First-principles data

Calculations on the gas-phase dissociative ionization e⁻ + WF6(PMe3) → WF6⁺ + PMe3 + 2 e⁻ with B2GP-PLYP-D3(BJ)//ωB97X-D3(BJ) (remark: not checked against measurements) yield a minimum energy thermochemically required for the reaction at 0 K of 14.51 eV. With PBE0-D3(BJ)//ωB97X-D3(BJ), we obtain for the gas-phase dissociative ionization e⁻ + SiH2(NEtMe) → SiH(NEtMe) + H⁺ + 2 e⁻ (remark: not checked against measurements) a minimum energy thermochemically required for the reaction at 0 K of 15.86 eV.